DFT (PBEsol) gives SnGe2SiS8 (space group P-4) (remark: doubtful) a directionally averaged hole effective mass (harmonic mean) of 0.617 mₑ.
mTASK gives LuF3 (space group Pmmn) (remark: doubtful) a directionally averaged hole effective mass (harmonic mean) of 1.997 mₑ.
DFT (PBEsol) gives NaSc2SbO6 (space group #146) (remark: doubtful) a directionally averaged hole effective mass (harmonic mean) of 4.605 mₑ.
TASK gives Sr4Li4AsPBi2 (space group P-6m2) a directionally averaged hole effective mass (harmonic mean) of 0.303 mₑ.
r2SCAN+D4 predicts that silicon(IV) chloride (space group #217) (under 1.5 GPa pressure) has a directionally averaged hole effective mass (harmonic mean) of 1.593 mₑ.
DFT (PBEsol) predicts that AlIn5P6 (space group #157) has a directionally averaged hole effective mass (harmonic mean) of 0.209 mₑ, a Voigt–Reuss–Hill shear modulus of 33.64 GPa, an E_Hill of 86.93 GPa, a C11 of 118.1 GPa and a C12 of 50.56 GPa.
DFT (LDA) gives ordered NaSe0.5S0.5 (space group #186) (under biaxial strain of +1.6% in the (10-10) plane, other dimensions fixed) a directionally averaged hole effective mass (harmonic mean) of 0.570 mₑ, an energy relative to the unstrained structure of 1.562 meV atom⁻¹ and a mean in-plane normal stress in the tension-positive convention of 1.024 GPa.
DFT (r2SCAN) predicts that BaBi2HfO6 (space group #146) (remark: doubtful) has a directionally averaged hole effective mass (harmonic mean) of 2.088 mₑ.
r2SCAN+D4 predicts that ordered Mg0.25Zn0.75Se (space group #156) has a directionally averaged hole effective mass (harmonic mean) of 0.381 mₑ.
r2SCAN+D3(BJ) predicts that C5H13Cl3N2Zn (space group P21) (at 4 GPa) has a directionally averaged hole effective mass (harmonic mean) of 2.761 mₑ.
DFT (LDA) gives LiLa2CuO2S2 (space group #115) a directionally averaged hole effective mass (harmonic mean) of 0.709 mₑ.
DFT (r2SCAN) gives Mg2CuGaSe4 (space group #82) (under 6 GPa pressure) a directionally averaged hole effective mass (harmonic mean) of 0.595 mₑ.